rhombohedral F6MgTi (space group #148) was studied in r2SCAN meta-GGA, where its density equals 2.92 g/cm³, its energy above competing phases equals -63 meV/atom and its cohesive energy equals 5.22 eV/atom.

Within our DFT code (r²SCAN), Ge with 10% Si, doped with 10^20.3 cm⁻³ Ga and 10^19.8 cm⁻³ Sb, grown at 900 °C is found to have a log10 of the holes per cm³ of 20.13, an acceptor level of 0.0116 eV and a log10 of the solubility per cm³ of 20.95.

Within r²SCAN+rVV10, a monoclinic BCsO2(001) slab (space group #5) is found to have a surface energy of 0.19 J/m2.

Within HSE06, with the vacuum from r²SCAN+rVV10, a trigonal CuS2Sc(01-12) slab (space group #156) is found to have an ionisation energy by HSE06 of 5.53 eV and an electron affinity by HSE06 at the most stable face of 3.67 eV.

orthorhombic Cu2Y (space group #74) was studied in r2SCAN meta-GGA, where its density equals 6.78 g/cm³, its energy above competing phases equals -27 meV/atom, its cohesive energy equals 4.21 eV/atom and its states at Fermi level equals 0.61 per eV per atom.

a rhombohedral KS2Ti(10-14) slab (space group #166) was studied in DFT (PBE), where its surface energy equals 0.17 J/m2.

cubic perovskite BaO3Pa was studied in r2SCAN meta-GGA, where its volume equals 18.1 Å³/atom.

Within r2SCAN meta-GGA, tetragonal Cs2F4Zn (space group #139) is found to have a mean surface energy of the equilibrium shape of 0.19 J/m², a share of the equilibrium shape on its main form of face of 62 %, a flatness of the equilibrium shape of 2.93, an elongation of the equilibrium shape of 1, a sphericity of the equilibrium shape of 0.72 and a formation energy of a 5 nm particle of -2.803 eV per atom.

As measured, BiOBr (P4/nmm) has an ionisation energy of 5.94 eV (as-prepared powder, UPS). The (001) surface of tetragonal BiOBr (space group P4/nmm) was studied in HSE06, with the vacuum from r²SCAN+rVV10, where its ionisation energy by HSE06 at the most stable face equals 7.81 eV and its electron affinity by HSE06 equals 4.74 eV.

Within r2SCAN meta-GGA, tetragonal InNi2Th2 (space group #127) is found to have an energy of formation of -0.53 eV/atom.

tetragonal GdNaO2 (space group #141) was studied in r2SCAN meta-GGA, where its density equals 6.22 g/cm³, its energy above competing phases equals -117 meV/atom and its cohesive energy equals 5.65 eV/atom.

InP: InP with 2 C and 2 O added, and 1 In and 1 P removed, in charge state −2, structure 707ca2 was studied in our DFT code (PBEsol), where its energy from the start equals -3.19 eV.

a tetragonal Os2Si2Tb(001) slab (space group #139) (same facet, different termination) was studied in r2SCAN meta-GGA, where its surface energy equals 1.76 J/m2.

Within VASP (PBEsol), MoS2 (dopant: P, doping density: 10^17/cm³, growth: 700 °C at anion share 0) (remark: an upper limit) is found to have a log10 of the compensating charge per cm³ of 12.

orthorhombic BaH3Na (space group #62) (element: H, temperature: 600, vacancies: 2) was studied in PET-MAD corrected by r²SCAN, by classical dynamics, where its log10 of H's tracer diffusion coefficient (or its upper limit) at 600 K with 2% of its sites empty, in dynamics under a potential corrected by DFT equals -5.31 cm²/s and its log ionic conductivity of H (or its upper limit) at 600 K with 2% of its sites empty equals -0.17 log₁₀ of S/cm.

Within r²SCAN+rVV10, a tetragonal SbSeY(112) slab (space group #139) is found to have a surface energy of 0.66 J/m2.

Within r2SCAN meta-GGA, LiAuF6 (space group R-3) is found to have a volume of 12.1 Å³/atom.

cubic SeTe3Zn4 (space group #215) was studied in HSE06 hybrid DFT, where its calculated band gap equals 2.08 eV.

The (0001) surface of Tl2Si4O9 (space group P-3) was studied in r2SCAN meta-GGA, where its surface energy equals 0.14 J/m2.

Within r²SCAN+rVV10, hexagonal PbPt2Y (space group #194) is found to have a volume of 20.8 Å³/atom.

monoclinic AlLaN2 (space group #14) was studied in r²SCAN+rVV10, where its density equals 5.52 g/cm³, its energy above competing phases equals 67 meV/atom and its cohesive energy equals 5.98 eV/atom.

Within r2SCAN meta-GGA, a tetragonal AlGeLa(110) slab (space group #109) is found to have a work function of 3.51 eV.

a hexagonal KPtSb(0001) slab (space group #194) was studied in r²SCAN+rVV10, where its surface energy equals 0.49 J/m2.

Within rev-vdW-DF2, rhombohedral MgO3Se (space group #148) is found to have a density of 3.80 g/cm³ and an energy above competing phases of 31 meV/atom.